Simulation summary

Formula & System & Theory & Remark & log₁₀ of the forward rate constant kf (s⁻¹) at 200 °C & log₁₀ of the forward rate constant kf (s⁻¹) at 300 °C & log₁₀ of the forward rate constant kf (s⁻¹) at 400 °C \\
\hline
reaction Ru(cymene)(chd)* → Ru(cyclo[C(CH(CH3)2)CHCHC(CH2)CHCH])(chd)* + H* on Ru(0001) precovered with 5.0 O per nm² & 1.59 nm² cell, chd: 1,3-cyclohexadiene, cymene: p-cymene & harmonic transition-state theory on optB88-vdW//rev-vdW-DF2 & the same calculation in rev-vdW-DF2 missed its lab check on clean surfaces' barriers; may be too fast, as any rise to the separated fragments isn't counted & 7.0 & 8.0 & 8.7 \\